Calculated properties

Ti6CO2 (P-31m, trigonal), N-for-O substitution, 1-in-6 replacement
functional: LDA
remark: doubtful: it includes the strain energy of another functional's geometry
substitution energy: 1.78 eV

Zn4RuO6 (R-3c, rhombohedral)
functional: optB88-vdW
remark: doubtful
density of states within about 0.4 eV of the Fermi level: 0.310 states/eV per atom

TiPdSi (Pnma)
functional: MACE-MPA-0 (machine-learned potential)
formation energy: -0.85 eV per atom

Ni2SnSb (Pmmn, orthorhombic), Cd-for-Sb substitution, 1-in-8 replacement
functional: HSE06
substitution energy: 1.09 eV

Sc4PSe2S (P2/m)
functional: rMS-RPBEl
density of states within about 0.4 eV of the Fermi level: 0.438 states/eV per atom

CaLaGaS4 (P21/m, monoclinic)
functional: PBEsol
formation energy: -1.62 eV per atom

Zr7TiN8 (P4/mmm, tetragonal), neutral N monovacancy (site 3 of 4), supercell of 32 atoms
functional: HISS
density of states within about 0.4 eV of the Fermi level: 0.311 states/eV per atom

CaYSe2F (P4/nmm), (100) surface, 4.0 Å film
functional: PET-MAD-S 1.6 (machine-learned potential)
surface energy: 0.54 J/m²

Ir3Cu4Al3 (100) surface (P2/m, monoclinic), 5.6 Å slab
functional: vdW-DF-C09
remark: doubtful: it includes the strain energy of another functional's geometry
surface energy: 2.37 J/m²

Sr2Pt2In (C2/c)
functional: PBEsol
computed band gap: 0.00 eV

Y3Ir2Pd (C2/m, monoclinic), Ni-for-Pd substitution, 1-in-4 replacement
functional: PBEsol
substitution energy: 1.06 eV

Ti3Sn (Pm-3m, cubic), Ta-for-Sn substitution, 1-in-8 replacement
functional: r2SCAN
substitution energy: 1.23 eV

HfZrNb2Sn2 (I4mm, tetragonal), Sb-for-Sn substitution (next to 4 Hf, 4 Nb and 1 Zr), 1-in-10 replacement
functional: PET-MAD-S 1.6 (machine-learned potential)
substitution energy: -0.43 eV

Ba2Mg3Al (R-3m), neutral Mg-on-Ba antisite, 24-atom cell, from the pure elements
functional: SCAN+rVV10
remark: doubtful: it includes the strain energy of another functional's geometry
formation energy: 0.96 eV

BeZnSeTe (Pmm2), neutral Te vacancy, 32-atom cell, from the pure elements
functional: HSE06
formation energy: 2.95 eV

LaSnSe (I4/mmm, tetragonal)
functional: optPBE-vdW
density of states within about 0.4 eV of the Fermi level: 0.514 states/eV per atom

Cd2HgS3 (P1, triclinic), Cu-for-Hg substitution, 1-in-6 replacement
functional: r2SCAN+D3(BJ)
net spin moment of the cell: 0.954 μB
largest spin moment on one atom: 0.328 μB

RhPd4Ni4 (I4/mmm, tetragonal)
functional: PET-OMat-S (machine-learned potential)
formation energy: 0.03 eV per atom

LiCa2NTe (C2/m, monoclinic)
functional: PET-OMAD-S+D3(BJ) (machine-learned potential)
volume: 18.7 Å³ per atom

Sr2Ag6Sn (P-3m1, trigonal)
functional: PET-MAD-S 1.6 (machine-learned potential)
bulk modulus: 55 GPa

ZrNbIr10 (C2/m)
functional: r2SCAN+rVV10
formation energy: -0.43 eV per atom

Cs2LaAgI6, slab cut parallel to the (10-10) plane, thickness of about 7 Å, with substitution of the outermost I by Br
functional: HSEsol
computed band gap: 3.83 eV

alpha-Rb2Te (Pnma), (110) surface, 9.4 Å film
functional: PBEsol
electron affinity: 1.56 eV
measured: Rb2Te (phase not stated): electron affinity 0.5 eV

Pt2Al3 (P-3m1, trigonal), Y-for-Pt substitution, 1-in-12 replacement
functional: HSEsol
density of states within about 0.4 eV of the Fermi level: 0.143 states/eV per atom